Calculated properties

Within DFT-PBEsol, cubic BaCaZrTiO6 (space group #216) is found to have a crystallographic density Dx of 5.249 g cm⁻³, a mean NN distance of 2.147 Å, an a of 8.052 Å and a mean distance d_avg of the 12 nearest atoms from the Ca site of 2.847 Å.
Within DFT-PBE, orthorhombic AuCo9In2 (space group #65) (at 6 GPa) is found to have a net spin moment of 1.10 μB/atom.
Within PET-OMat-S (machine-learned potential), orthorhombic LiNi4Au2Cd (space group #47) is found to have a ΔEf of 0.09 eV/atom.
Within DFT (LDA), AuGaSe2 (space group P3m1) is found to have a mean density of states in a window of roughly ±0.2 eV centred on EF of 0.388 states/eV per atom and an average Fermi velocity of 2.659 10⁵ m/s.
orthorhombic W2Se3Te (space group #25) was studied in PET-OMat-S+D3(BJ) (machine-learned potential), where its ΔEf equals -0.42 eV/atom.
Within optB88-vdW, orthorhombic MgZnO2 (space group #31) (remark: doubtful: it includes the strain energy of another functional's geometry) is found to have a ΔE vs. P3m1 order of -0.478 meV/atom.
Within DFT-PBEsol, orthorhombic Si2As2O (space group #36) (-0.75% biaxial strain in the (100) plane) is found to have a cell volume per atom of 19.5 A^3/atom.
orthorhombic W2MoC2Si (space group #38) (+6.75% shear strain between [001] and [010]) was studied in DFT-PBE, where its mean density of states in a window of roughly ±0.2 eV centred on EF equals 0.442 states/eV per atom, its E(ε) − E(0) equals 10.62 meV/atom and its shear stress component equals 4.338 GPa.